DFT results

| compound | symmetry | system | theory | result |
|---|---|---|---|---|
| tetragonal GaBSi$_{4}$As$_{2}$ | No. 82 | - | PET-MAD-S 1.6 (machine-learned potential) | shear modulus (Hill average) 58.48 GPa; Young's modulus (Hill average) 143.7 GPa; elastic constant C11 143.1 GPa; elastic constant C12 61.78 GPa; elastic constant C13 59.30 GPa; elastic constant C33 147.1 GPa |
| rhombohedral Mn$_{3}$MoO$_{6}$ | No. 148 | - | PBEsol+DMFT | largest lasting moment of a d shell in the paramagnet 4.800 μB; largest instantaneous moment of a d shell 4.821 μB |
| tetragonal Ba$_{2}$InO$_{3}$F | No. 129 | - | PBE0 | theoretical smallest direct gap 5.163 eV |
| monoclinic ordered In$_{0.4}$Ga$_{0.6}$P$_{0.8}$As$_{0.2}$ | No. 8 | ε_[100] = -2%, uniaxial | HSE06 | theoretical band gap 1.8 eV |
| W2Mn4GeSi | P4/mmm | - | PBEsol | density of states within about 0.2 eV of the Fermi level 0.455 states/eV per atom; shear modulus (Hill average) 118.3 GPa; Young's modulus (Hill average) 310.7 GPa; elastic constant C11 448.0 GPa; elastic constant C12 182.2 GPa; elastic constant C13 188.6 GPa |
| trigonal NbAl$_{3}$CN$_{3}$ | No. 156 | - | HSE06 | density of states within about 0.2 eV of the Fermi level 0.178 states/eV per atom |
| tetragonal FeIr$_{6}$Cu | No. 123 | lattice parameters set to FePt$_{6}$Cu values | r2SCAN | density of states within about 0.2 eV of the Fermi level 1.042 states/eV per atom; spin polarisation near the Fermi level -1.71 %; largest spin moment on one atom 3.344 μB |
| hexagonal Pd$_{2}$BiTe | No. 187 | - | r2SCAN | elastic constant C13 76.29 GPa; elastic constant C33 151.5 GPa; elastic constant C44 30.49 GPa; Poisson's ratio (Hill average) 0.382; longitudinal speed of sound in a polycrystal 3.647 km/s; transverse speed of sound in a polycrystal 1.596 km/s |
| tetragonal YAu$_{4}$Cu$_{2}$ | No. 139 | - | PET-OMAD-S (machine-learned potential) | elastic constant C44 15.05 GPa; Poisson's ratio (Hill average) 0.415; longitudinal speed of sound in a polycrystal 3.433 km/s; transverse speed of sound in a polycrystal 1.305 km/s; elastic Debye temperature 171.2 K |
| tetragonal Hf$_{2}$Ir$_{2}$Co$_{2}$InSi | No. 115 | - | PBEsol | density of states within about 0.2 eV of the Fermi level 0.677 states/eV per atom |
| rhombohedral Na$_{3}$InCl$_{6}$ | No. 148 | - | DD-RSH-CAM | theoretical band gap 7.2 eV |
| tetragonal NbRu$_{5}$RhAl$_{5}$ | No. 119 | - | SevenNet-l3i5 (machine-learned potential) | elastic constant C44 71.99 GPa; Poisson's ratio (Hill average) 0.347; longitudinal speed of sound in a polycrystal 6.061 km/s; transverse speed of sound in a polycrystal 2.935 km/s; elastic Debye temperature 406.6 K |